DFT results

With r²SCAN and r²SCAN+rVV10, we obtain for Sb₂SeS₂ (Pnma, No. 62) (remark: has imaginary modes) an electronic contribution to the dielectric constant of 19.2, an optical index n of 4.38, a birefringence of 2.686, an optical reflectivity at photon energies below E_g of 0.395, an electronic polarizability volume of 28.8 Å³ per formula unit and a max. polar LO freq. of 307 cm-1. With r²SCAN+rVV10, we obtain for BaIn₂Te₄ (Cccm, No. 66) (300 K) a phonon thermal conductivity of 1.5 W/m-K, a lattice thermal conductivity without isotope scattering of 1.5 W/m-K, a κ_L at 100 nm grain size of 1.0 W/m-K, a lattice thermal diffusivity of 1.4 mm²/s, a constant-volume volumetric heat capacity ρc_v of 1.07 MJ/(m³ K) and a C_v-weighted anharmonic phonon linewidth as % of frequency of 1.7. With r2SCAN meta-GGA, we obtain for SiTe (Cm, No. 8) a n_b of 2.733, a refractive index n for polarisation along θ = 42° from z, φ = 0° from x of 3.321 and a refractive index n for polarisation along θ = 48° from z, φ = 180° from x of 3.525. Calculations on Zr3O3N2 (Cm) (at 300 K) with r2SCAN meta-GGA yield a 3rd-order/2nd-order force ratio in percent for thermal displacements with classical statistics of 13, a four-phonon scattering as a percentage of all scattering of heat-carrying phonons of 7 and a coherence contribution to lattice thermal conductivity in percent of 4. With r2SCAN meta-GGA, we obtain for CdZnSeS (R3m, No. 160) a mean Cd on-site force constant of 108 N/m, a mean Zn on-site force constant of 78 N/m, a mean Se on-site force constant of 143 N/m and a mean S on-site force constant of 114 N/m. With r²SCAN+SOC, we obtain for n-type carriers in YAlSi (Cmcm, No. 63) (remark: The undoped crystal's own electrons and holes change the coefficient by 10 μV/K or more up to 10²¹ per cm³ at 300 K, up to 10²¹ at 600 K and up to 10²¹ at 900 K, and the second set's often at heavier doping and lower temperature too. Those values, of which some even have their sign reversed, hang on the overlap, and on giving electrons and holes the same relaxation time. r2SCAN can close a real gap) a thermopower S with 1e+18 carriers/cm³ at 600 K of 7 μV K⁻¹, a thermopower S with 1e+19 carriers/cm³ at 600 K of 7 μV K⁻¹, a thermopower S with 1e+20 carriers/cm³ at 600 K of 8 μV K⁻¹ and a thermopower S with 1e+21 carriers/cm³ at 600 K of 8 μV K⁻¹. With r2SCAN meta-GGA, we obtain for hexagonal Gd2O3 (P-3m1) a nearest-neighbour bond length d(Gd–O) of 2.24 Å. With r²SCAN and r²SCAN+rVV10, we obtain for BaAg₂GeTeS₃ (P1, No. 1) (remark: signs depend on the cell's orientation) a linear electro-optic coefficient r11 of 1.23 pm/V, a linear electro-optic coefficient r32 of -1.03 pm/V, a linear electro-optic coefficient r41 of 0.94 pm/V, a linear electro-optic coefficient r12 of 0.92 pm/V, a linear electro-optic coefficient r61 of 0.41 pm/V and a linear electro-optic coefficient r63 of -0.31 pm/V.